DFT results

With DFT (r2SCAN), we obtain for titanium niobium carbide (TiNbC) (R3m) a cell length a of 3.114 Å, a c lattice constant of 14.65 Å, a crystallographic density Dx of 6.186 g/cm^3 and an avg. NN distance rNN of 2.133 Å.
Calculations on SnMo2S5Se (Cm) with r²SCAN+rVV10 yield a cell length a of 13.76 Å, a b of 3.342 Å, a c lattice constant of 8.700 Å, a crystallographic density Dx of 4.878 g/cm^3, an avg. NN distance rNN of 2.459 Å and a β (conventional cell) of 110.6 degrees.